Q: What does PBEsol give for TiO2 in the anatase structure with 1 interstitial Be accompanying 1 Be-for-Ti substitution per 16 formula units (lowest in energy of the arrangements tried, relaxed to σij = 0, P1 space group, ideal anatase frame with a ≤ b, one domain, fixed-strain response at 0 K) (remark: the same calculation in r2SCAN+rVV10 missed its lab check; the cell is polar, so this may be a frozen ferroelectric's response)?
A: The effective dielectric constant along the b axis over a ±1 MV/cm field range is 58.0, the ΔPb at 1 MV/cm (stiffer polarity) is 4.91 μC/cm2, the Wst (1 MV/cm, E ∥ b, stiffer sense) is 2.42 J/cm³, the field-induced polarization at 1 MV/cm along b in the softer sense is 5.17 μC/cm2 and the dielectric energy density at 1 MV/cm applied in the more easily polarised sense of the b axis is 2.60 J/cm³.

Task: estimate the r²SCAN+rVV10 with PBEsol's Born charges and ε∞ result for Al/Ta co-substituted rutile TiO2 (1 Al and 1 Ta per 8 f.u., each replacing one Ti) (lowest-energy configuration found, (101) film epitaxially strained to RuO2, space group P1, ideal rutile axes, single domain at 0 K and constant strain) (remark: this method missed its lab check; for one orientation of the dopants; undoped rutile TiO2 comes out much too soft).
Answer: large-signal out-of-plane permittivity over ±1 MV/cm 103, induced out-of-plane polarisation at a field of 1 MV/cm, in the stiffer sense 8.49 μC/cm2 and out-of-plane energy storage density at 1 MV/cm (stiffer polarity) 4.11 J/cm³

Q: What does LDA give for anatase TiO2 co-doped with 1 Sc on Ti and 1 F on O sites per 16 formula units (lowest arrangement found, stress-free, space group Pmm2, the ideal anatase cell's axes a ≤ b, single domain at 0 K and fixed strain) (remark: the same calculation in r2SCAN+rVV10 missed its lab check)?
A: The effective dielectric constant along the b axis over a ±1 MV/cm field range is 56.7, the ΔPb from 0 to 1 MV/cm (E ∥ b) is 4.93 μC/cm2 and the volumetric capacitive energy density at 1 MV cm⁻¹ along b is 2.44 J/cm³.

Task: estimate the LDA result for perovskite SrTiO3 with 1 Sr replaced by Ba in a supercell of 4 formula units ((001) film clamped to the lattice of LaNiO3, space group Cmm2, pseudocubic axes a ≤ b, single domain at 0 K and fixed strain) (remark: the same calculation in r2SCAN+rVV10 missed its lab check; for one orientation of the dopants; the cell is polar, so this may be a frozen ferroelectric's response; omits the quantum motion that keeps real SrTiO3 non-polar).
Answer: large-signal out-of-plane permittivity over ±1 MV/cm 37.4, induced out-of-plane polarisation at a field of 1 MV/cm, in the stiffer sense 3.11 μC/cm2 and out-of-plane energy storage density at 1 MV/cm (stiffer polarity) 1.54 J/cm³

Task: estimate the r²SCAN+rVV10 with PBEsol's Born charges and ε∞ result for perovskite SrTiO3 with 4 Ca for Sr in 8 formula units (one quasi-random cell, (001) film at -3% biaxial strain, space group P42mc, pseudocubic axes a ≤ b, single domain at 0 K and fixed strain) (remark: this method missed its lab check; the perovskite cell's tilts and polarity may come from its cation order; for one orientation of the dopants; the cell is polar, so this may be a frozen ferroelectric's response; omits the quantum motion that keeps real SrTiO3 non-polar).
Answer: large-signal out-of-plane permittivity over ±1 MV/cm 28.3, induced out-of-plane polarisation at a field of 1 MV/cm, in the stiffer sense 2.33 μC/cm2 and out-of-plane energy storage density at 1 MV/cm (stiffer polarity) 1.14 J/cm³

Task: estimate the LDA result for N-doped anatase TiO2 with 1 N on the O sublattice and 1 H at interstitial sites per 16 f.u. (lowest arrangement found, stress-free, space group Pm, the ideal anatase cell's axes a ≤ b, single domain at 0 K and fixed strain) (remark: the same calculation in r2SCAN+rVV10 missed its lab check).
Answer: effective dielectric constant along the b axis over a ±1 MV/cm field range 52.5, ΔPb from 0 to 1 MV/cm (E ∥ b) 4.56 μC/cm2 and volumetric capacitive energy density at 1 MV cm⁻¹ along b 2.28 J/cm³

Task: estimate the PBEsol result for rutile GeO2 (stress-free, space group P42/mnm, the ideal rutile cell's axes a ≤ b, single domain at 0 K and fixed strain) (remark: the same calculation in r2SCAN+rVV10 missed its lab check).
Answer: effective dielectric constant along the b axis over a ±1 MV/cm field range 15.8, ΔPb from 0 to 1 MV/cm (E ∥ b) 1.31 μC/cm2 and volumetric capacitive energy density at 1 MV cm⁻¹ along b 0.66 J/cm³

Q: What does r²SCAN+rVV10 with PBEsol's Born charges and ε∞ give for Ba/Ta co-substituted rutile TiO2 (1 Ba and 2 Ta per 8 f.u., each replacing one Ti) (most stable arrangement identified, unstressed, Cm (No. 8), ideal rutile frame with a ≤ b, mechanically clamped monodomain at 0 K) (remark: this method missed its lab check; the rutile cell is probably only metastable; the rutile cell is partly reconstructed; undoped rutile TiO2 comes out much too soft)?
A: The εr along c between E = −1 and +1 MV/cm is 29.7, the change in c-axis polarization on applying 1 MV/cm along c with the stiffer polarity is 2.50 μC/cm2, the capacitive energy density on charging to 1 MV/cm along +c or −c, whichever is dielectrically stiffer is 1.24 J/cm³, the P(1 MV/cm) − P(0) along c in the softer sense is 2.59 μC/cm2 and the ESD at 1 MV/cm (along c, softer polarity) is 1.30 J/cm³.

Q: What does PBEsol give for a SrTiO3–SrSnO3 perovskite superlattice with (111) orientation ((m, n) = (3, 1) cation planes, relaxed to stress σ = 0, SG C2/m, pc axes a ≤ b ≤ c, single domain, T = 0 K, const. strain) (remark: the same calculation in r2SCAN+rVV10 missed its lab check; its symmetry isn't settled; omits the quantum motion that keeps real SrTiO3 non-polar)?
A: The out-of-plane εr between E = ±1 MV/cm is 61.9, the induced polarization P_ind (1 MV/cm, E ⊥ layers) is 5.39 μC/cm2 and the out-of-plane ESD at 1 MV/cm is 2.68 J/cm³.

Q: What does LDA give for the rutile polymorph of TiO2 ((100) film clamped to the lattice of RuO2, space group Pnn2, the ideal rutile cell's axes, single domain at 0 K and fixed strain) (remark: the same calculation in r2SCAN+rVV10 missed its lab check; the cell is polar, so this may be a frozen ferroelectric's response; undoped rutile TiO2 comes out much too soft)?
A: The large-signal out-of-plane permittivity over ±1 MV/cm is 121, the P(1 MV/cm) − P(0) along the film normal is 10.67 μC/cm2 and the stored energy density at an out-of-plane field of 1 MV/cm is 5.38 J/cm³.

Q: What does r²SCAN+rVV10 with PBEsol's Born charges and ε∞ give for rutile TiO2 with 1 Ti replaced by La and 1 interstitial hydrogen in a supercell of 16 formula units (lowest in energy of the configurations sampled, zero-stress P1 structure, undistorted rutile axes a ≤ b, monodomain at 0 K with strain held fixed) (remark: this method missed its lab check; the rutile cell is partly reconstructed; the rutile cell can't hold a distortion that may lower it; seems to include a switch that may be irreversible; the cell is polar, so this may be a frozen ferroelectric's response; undoped rutile TiO2 comes out much too soft)?
A: The εr along c between E = −1 and +1 MV/cm is 284, the change in c-axis polarization on applying 1 MV/cm along c with the stiffer polarity is 15.87 μC/cm2, the capacitive energy density on charging to 1 MV/cm along +c or −c, whichever is dielectrically stiffer is 7.21 J/cm³, the P(1 MV/cm) − P(0) along c in the softer sense is 34.32 μC/cm2 and the ESD at 1 MV/cm (along c, softer polarity) is 14.04 J/cm³.

Task: estimate the r²SCAN+rVV10 with PBEsol's Born charges and ε∞ result for rutile TiO2 ((100) film at +1% biaxial strain, space group C2/m, the ideal rutile cell's axes, single domain at 0 K and fixed strain) (remark: this method missed its lab check; functionals disagree on whether it's polar; its symmetry isn't settled; undoped rutile TiO2 comes out much too soft).
Answer: large-signal out-of-plane permittivity over ±1 MV/cm 241, P(1 MV/cm) − P(0) along the film normal 21.26 μC/cm2 and stored energy density at an out-of-plane field of 1 MV/cm 8.95 J/cm³

Task: estimate the PBEsol result for RP-phase Sr3Ti2O7 co-doped with 1 K at the Sr site and 1 Ta at the Ti site per 2 f.u. (lowest arrangement found, stress-free, space group Amm2, the ideal Ruddlesden-Popper cell's axes a ≤ b, single domain at 0 K and fixed strain) (remark: the same calculation in r2SCAN+rVV10 missed its lab check; the cell is polar, so this may be a frozen ferroelectric's response; its symmetry isn't settled).
Answer: effective dielectric constant along the b axis over a ±1 MV/cm field range 131, ΔPb from 0 to 1 MV/cm (E ∥ b) 11.51 μC/cm2 and volumetric capacitive energy density at 1 MV cm⁻¹ along b 4.62 J/cm³

Q: What does PBEsol give for SrZrO3 with the perovskite structure (Pnma symmetry, zero-stress reference cell, pseudo-cubic basis c ≥ b ≥ a, single domain, fixed-cell response at 0 K) (remark: not checked against measurements)?
A: The large-signal permittivity along a over ±1 MV/cm is 39.4, the induced dipole moment per unit volume along a at 1 MV/cm is 3.40 μC/cm2 and the ESD at 1 MV/cm along a is 1.69 J/cm³.

Task: estimate the PBEsol result for Al/Ta-substituted BaTiO3 in the perovskite structure (1 Ti-site Al and 1 Ti-site Ta per 8 f.u.) (lowest-energy ordering found, stress-free Cm structure, pseudocubic setting with a ≤ b ≤ c, clamped single-domain response at 0 K) (remark: the same calculation in r2SCAN+rVV10 missed its lab check; seems to include a switch that may be irreversible; the cell is polar, so this may be a frozen ferroelectric's response).
Answer: effective dielectric constant along the b axis over a ±1 MV/cm field range 108, ΔPb at 1 MV/cm (stiffer polarity) 5.28 μC/cm2, Wst (1 MV/cm, E ∥ b, stiffer sense) 2.52 J/cm³, field-induced polarization at 1 MV/cm along b in the softer sense 13.76 μC/cm2 and dielectric energy density at 1 MV/cm applied in the more easily polarised sense of the b axis 5.84 J/cm³

Task: estimate the r²SCAN+rVV10 with PBEsol's Born charges and ε∞ result for perovskite CaTiO3 with 7 Ti replaced by Zr in a supercell of 8 formula units (one quasi-random atomic arrangement, lattice vectors frozen at their stress-free values, symmetry P-1, pseudo-cubic axes a, b, c from shortest to longest, one domain at 0 K) (remark: not checked against measurements; r2SCAN+rVV10 overestimates undoped CaTiO3's permittivity).
Answer: large-signal permittivity along a over ±1 MV/cm 71.2, induced dipole moment per unit volume along a at 1 MV/cm 6.21 μC/cm2 and ESD at 1 MV/cm along a 2.96 J/cm³

Task: estimate the LDA result for BaSnO3 with the perovskite structure ((001) film at +2% biaxial strain, space group Fmmm, pseudocubic axes a ≤ b, single domain at 0 K and fixed strain) (remark: not checked against measurements; its symmetry isn't settled).
Answer: large-signal out-of-plane permittivity over ±1 MV/cm 18.6, P(1 MV/cm) − P(0) along the film normal 1.55 μC/cm2 and stored energy density at an out-of-plane field of 1 MV/cm 0.78 J/cm³

Q: What does LDA give for Ruddlesden-Popper Sr2TiO4 with 1 Ti replaced by Sn per 4 formula units (stress-free, space group P4/m, the ideal Ruddlesden-Popper cell's axes a ≤ b, single domain at 0 K and fixed strain) (remark: the same calculation in r2SCAN+rVV10 missed its lab check)?
A: The effective dielectric constant along the b axis over a ±1 MV/cm field range is 63.0, the ΔPb from 0 to 1 MV/cm (E ∥ b) is 5.49 μC/cm2 and the volumetric capacitive energy density at 1 MV cm⁻¹ along b is 2.61 J/cm³.

Q: What does r²SCAN+rVV10 with PBEsol's Born charges and ε∞ give for Al-substituted anatase TiO2 with 2 Al on the Ti sublattice and 1 vacancy on the O sublattice per 8 f.u. (lowest arrangement found, (101) film at 0% biaxial strain, space group P-1, the ideal anatase cell's axes, single domain at 0 K and fixed strain) (remark: this method missed its lab check; the anatase cell is partly reconstructed; for one orientation of the dopants)?
A: The large-signal out-of-plane permittivity over ±1 MV/cm is 15.3, the P(1 MV/cm) − P(0) along the film normal is 1.27 μC/cm2 and the stored energy density at an out-of-plane field of 1 MV/cm is 0.64 J/cm³.

Q: What does PBEsol give for Ca-doped anatase TiO2 with 1 Ca on the Ti sublattice and 2 H at interstitial sites per 16 f.u. (lowest in energy of the arrangements tried, relaxed to σij = 0, C2 space group, ideal anatase frame with a ≤ b, one domain, fixed-strain response at 0 K) (remark: the same calculation in r2SCAN+rVV10 missed its lab check)?
A: The effective dielectric constant along the b axis over a ±1 MV/cm field range is 53.5, the ΔPb at 1 MV/cm (stiffer polarity) is 4.60 μC/cm2, the Wst (1 MV/cm, E ∥ b, stiffer sense) is 2.29 J/cm³, the field-induced polarization at 1 MV/cm along b in the softer sense is 4.69 μC/cm2 and the dielectric energy density at 1 MV/cm applied in the more easily polarised sense of the b axis is 2.34 J/cm³.

Q: What does r²SCAN+rVV10 with PBEsol's Born charges and ε∞ give for perovskite SrTiO3 with 2 La for Sr and 1 Sr vacancy in 8 formula units (lowest arrangement found, stress-free, space group P-4m2, pseudocubic axes a ≤ b ≤ c, single domain at 0 K and fixed strain) (remark: this method missed its lab check; omits the quantum motion that keeps real SrTiO3 non-polar)?
A: The εr along c between E = −1 and +1 MV/cm is 201, the polarization change ΔP along c under an applied field of 1 MV/cm is 17.69 μC/cm2 and the c-axis energy storage density (ESD) at 1 MV/cm is 6.27 J/cm³.

Q: What does r²SCAN+rVV10 with PBEsol's Born charges and ε∞ give for rutile TiO2 with 1 Pb_Ti and 1 V_O per 16-f.u. cell (most stable arrangement identified, unstressed, Cm (No. 8), ideal rutile frame with a ≤ b, mechanically clamped monodomain at 0 K) (remark: this method missed its lab check; the rutile cell is partly reconstructed; the rutile cell can't hold a distortion that may lower it; the cell is polar, so this may be a frozen ferroelectric's response; undoped rutile TiO2 comes out much too soft)?
A: The εr along c between E = −1 and +1 MV/cm is 201, the change in c-axis polarization on applying 1 MV/cm along c with the stiffer polarity is 14.68 μC/cm2, the capacitive energy density on charging to 1 MV/cm along +c or −c, whichever is dielectrically stiffer is 6.68 J/cm³, the P(1 MV/cm) − P(0) along c in the softer sense is 20.66 μC/cm2 and the ESD at 1 MV/cm (along c, softer polarity) is 9.29 J/cm³.

Q: What does PBEsol give for a rock-salt MgO supercell with 4 of its 16 Mg atoms replaced by Ba (constant-strain, single-domain values at 0 K for one stress-free quasirandom P1 structure, pseudocubic axes ordered a ≤ b ≤ c) (remark: not checked against measurements; the rock-salt cell is probably only metastable; the rock-salt cell is partly reconstructed; r2SCAN+rVV10 misses the rise in permittivity seen in real (Be,Mg)O films)?
A: The large-signal permittivity along a over ±1 MV/cm is 17.1, the field-induced polarization along a at 1 MV/cm (stiffer sense) is 1.40 μC/cm2, the dielectric energy density under 1 MV/cm applied in the less polarizable sense along a is 0.70 J/cm³, the P_ind at 1 MV/cm along the more polarizable of +a and −a is 1.44 μC/cm2 and the energy-storage density W at E = 1 MV/cm (E ∥ a, softer sense) is 0.72 J/cm³.

Task: estimate the r²SCAN+rVV10 with PBEsol's Born charges and ε∞ result for the 8-formula-unit SrTiO3 perovskite supercell with 4 La substituted for Sr and 4 Al for Ti (one quasi-random cell, stress-free, space group Cc, pseudocubic axes a ≤ b ≤ c, single domain at 0 K and fixed strain) (remark: this method missed its lab check; omits the quantum motion that keeps real SrTiO3 non-polar).
Answer: large-signal permittivity along a over ±1 MV/cm 42.9, field-induced polarization along a at 1 MV/cm (stiffer sense) 3.70 μC/cm2, dielectric energy density under 1 MV/cm applied in the less polarizable sense along a 1.84 J/cm³, P_ind at 1 MV/cm along the more polarizable of +a and −a 3.72 μC/cm2 and energy-storage density W at E = 1 MV/cm (E ∥ a, softer sense) 1.85 J/cm³

Q: What does r²SCAN+rVV10 with PBEsol's Born charges and ε∞ give for perovskite SrTiO3 with 1 Mg for Ti and 1 W for Ti in 4 formula units (lowest arrangement found, stress-free, space group P-1, pseudocubic axes a ≤ b ≤ c, single domain at 0 K and fixed strain) (remark: this method missed its lab check; its symmetry isn't settled; omits the quantum motion that keeps real SrTiO3 non-polar)?
A: The large-signal permittivity along a over ±1 MV/cm is 105, the induced dipole moment per unit volume along a at 1 MV/cm is 9.18 μC/cm2 and the ESD at 1 MV/cm along a is 3.72 J/cm³.

Task: estimate the LDA result for Ruddlesden-Popper Ca2SnO4 (stress-free, space group Pbca, the ideal Ruddlesden-Popper cell's axes a ≤ b, single domain at 0 K and fixed strain) (remark: not checked against measurements).
Answer: effective dielectric constant along the b axis over a ±1 MV/cm field range 13.2, ΔPb from 0 to 1 MV/cm (E ∥ b) 1.08 μC/cm2 and volumetric capacitive energy density at 1 MV cm⁻¹ along b 0.54 J/cm³

Task: estimate the r²SCAN+rVV10 with PBEsol's Born charges and ε∞ result for perovskite SrTiO3 with 4 Ca for Sr in 8 formula units (one quasi-random cell, (001) film clamped to the lattice of SrMoO3, space group Pm, pseudocubic axes a ≤ b, single domain at 0 K and fixed strain) (remark: this method missed its lab check; the perovskite cell's tilts and polarity may come from its cation order; for one orientation of the dopants; the cell is polar, so this may be a frozen ferroelectric's response; omits the quantum motion that keeps real SrTiO3 non-polar).
Answer: large-signal out-of-plane permittivity over ±1 MV/cm 55.7, P(1 MV/cm) − P(0) along the film normal 4.85 μC/cm2 and stored energy density at an out-of-plane field of 1 MV/cm 2.41 J/cm³

Q: What does r²SCAN+rVV10 with PBEsol's Born charges and ε∞ give for anatase TiO2 co-doped with 1 Mg and 1 W on Ti sites per 8 formula units (lowest-energy configuration found, relaxed to zero stress, space group P-42m, parent anatase axes with a ≤ b, single domain at 0 K and constant strain) (remark: this method missed its lab check)?
A: The effective dielectric constant along the b axis over a ±1 MV/cm field range is 47.1, the ΔPb from 0 to 1 MV/cm (E ∥ b) is 4.08 μC/cm2 and the volumetric capacitive energy density at 1 MV cm⁻¹ along b is 2.02 J/cm³.

Task: estimate the LDA result for the rutile polymorph of TiO2 ((101) film strained 50% of the way to the lattice of RhO2, space group P21/c, the ideal rutile cell's axes, single domain at 0 K and fixed strain) (remark: the same calculation in r2SCAN+rVV10 missed its lab check; undoped rutile TiO2 comes out much too soft).
Answer: large-signal out-of-plane permittivity over ±1 MV/cm 224, P(1 MV/cm) − P(0) along the film normal 19.77 μC/cm2 and stored energy density at an out-of-plane field of 1 MV/cm 9.06 J/cm³

Task: estimate the LDA result for rutile TiO2 with 1 Ti replaced by La and 1 interstitial hydrogen in a supercell of 8 formula units (lowest in energy of the configurations sampled, zero-stress P1 structure, undistorted rutile axes a ≤ b, monodomain at 0 K with strain held fixed) (remark: the same calculation in r2SCAN+rVV10 missed its lab check; the rutile cell is partly reconstructed; undoped rutile TiO2 comes out much too soft).
Answer: εr along c between E = −1 and +1 MV/cm 47.3, change in c-axis polarization on applying 1 MV/cm along c with the stiffer polarity 3.97 μC/cm2, capacitive energy density on charging to 1 MV/cm along +c or −c, whichever is dielectrically stiffer 1.97 J/cm³, P(1 MV/cm) − P(0) along c in the softer sense 4.23 μC/cm2 and ESD at 1 MV/cm (along c, softer polarity) 2.14 J/cm³

Q: What does PBEsol give for perovskite BaZrO3 with 6 Ca for Ba in 8 formula units (one quasi-random cell, stress-free, space group P42mc, pseudocubic axes a ≤ b ≤ c, single domain at 0 K and fixed strain) (remark: not checked against measurements; the perovskite cell's tilts and polarity may come from its cation order; the cell is polar, so this may be a frozen ferroelectric's response)?
A: The εr along c between E = −1 and +1 MV/cm is 75.8, the polarization change ΔP along c under an applied field of 1 MV/cm is 6.63 μC/cm2 and the c-axis energy storage density (ESD) at 1 MV/cm is 3.20 J/cm³.

Q: What does LDA give for a rock-salt MgO supercell with 8 of its 16 Mg atoms replaced by Sr (constant-strain, single-domain values at 0 K for one stress-free quasirandom P1 structure, pseudocubic axes ordered a ≤ b ≤ c) (remark: not checked against measurements; r2SCAN+rVV10 misses the rise in permittivity seen in real (Be,Mg)O films)?
A: The effective dielectric constant along the b axis over a ±1 MV/cm field range is 14.7, the ΔPb at 1 MV/cm (stiffer polarity) is 1.21 μC/cm2, the Wst (1 MV/cm, E ∥ b, stiffer sense) is 0.60 J/cm³, the field-induced polarization at 1 MV/cm along b in the softer sense is 1.23 μC/cm2 and the dielectric energy density at 1 MV/cm applied in the more easily polarised sense of the b axis is 0.62 J/cm³.